[r2SCAN] Sr3HfSnO7 [I4mm]: electron effective mass = 0.46 electron masses
[PBE+D3(BJ)] tetragonal MgSn5O6 [#99], biaxially strained by +0.8% in the (001) plane: electron effective mass = 0.34 electron masses
[RPBE] orthorhombic PbGeSSe [#31]: electron effective mass = 0.16 electron masses
[WC] 2H-AlP: electron effective mass = 0.32 electron masses
[LDA] rhombohedral ZnMgSe2 [#160]: electron effective mass = 0.13 electron masses
[r2SCAN] tetragonal Cu2CaO4 [#88], -4.5% biaxial strain in (001), no Poisson relaxation: electron effective mass = 2.33 electron masses
[PBE+D3(BJ)] monoclinic SnGeSi2O8 [#5], -0.8% uniaxial strain parallel to [100]: electron effective mass = 0.56 electron masses
[PBE+D3] cubic Sn3SiC4 [#215]: electron effective mass = 0.51 electron masses
[r2SCAN] trigonal Pb4SSe2Te [#156] (remark: doubtful): electron effective mass = 0.26 electron masses
[PBE] LiTaO3 [R-3c], at 16 GPa: electron effective mass = 0.68 electron masses
[GFN1-xTB (tight binding)] W3MoSe8 [Pmm2], -3% uniaxial strain along [010]: electron effective mass = 0.66 electron masses
[PBEsol] monoclinic Nb2TaK3O9 [#8]: electron effective mass = 0.51 electron masses
[optB88-vdW] defect chalcopyrite ZnGa2Se4 [I-4]: electron effective mass = 0.12 electron masses
[LDA] trigonal PtSn2S5Se [#156], [0001] axis strained by +1%, remaining dimensions unchanged: electron effective mass = 0.35 electron masses
[PBE] orthorhombic Al3Ga3P5As [#25], [100] axis strained by +1%, remaining dimensions unchanged: electron effective mass = 0.18 electron masses
[RPBE] TiZrPtS6, 2D slab, isotropic in-plane strain of +3%: electron effective mass = 1.17 electron masses
[PBE] SrCaSn2O6 [P4/mmm]: electron effective mass = 0.19 electron masses
[rev-vdW-DF2] MoS2, 2D slab: electron effective mass = 0.46 electron masses
[PBEsol] GeSi4 [R3m], +3% uniaxial strain along [0001], other dimensions held: electron effective mass = 0.28 electron masses
[LDA] rhombohedral CuNaCl2 [#166]: electron effective mass = 0.31 electron masses
[LAK] alpha-SnSe [Pnma]: electron effective mass = 0.22 electron masses
[PBEsol] orthorhombic Hf2PbSrO6 [#25], fixed BaPbHf2O6 cell (remark: doubtful): electron effective mass = 1.12 electron masses
[r2SCAN] PbGeO2 [Cm] (remark: doubtful): electron effective mass = 0.49 electron masses
[PBEsol] rhombohedral Sn3Ge3N8 [#146]: electron effective mass = 0.13 electron masses
[PBE] Ba2ZrTiO6 [P4/mmm], +2.4% uniaxial strain along [110] (remark: doubtful): electron effective mass = 0.74 electron masses
[PBEsol] tetragonal ZnO [#136]: electron effective mass = 0.15 electron masses; vs lab value: ZnO (P63mc): electron mass = 0.28 m_e (density-of-states)
[optB88-vdW] trigonal Ga3PAs2 [#156], -1% uniaxial strain parallel to [1-100]: electron effective mass = 0.08 electron masses
[r2SCAN] cubic GaBiO3: electron effective mass = 0.22 electron masses
[mBJ] orthorhombic MnSiN2 [#33]: electron effective mass = 2.78 electron masses
[PBE] monoclinic Al12As9SbP2 [#6], biaxially strained by +1.2% in the (010) plane (remark: doubtful): electron effective mass = 0.33 electron masses
[r2SCAN+D3(BJ)] monoclinic In8Se5S3 [#8]: electron effective mass = 0.14 electron masses
[PBEsol] BaMgFeH6 [F-43m]: electron effective mass = 1.00 electron masses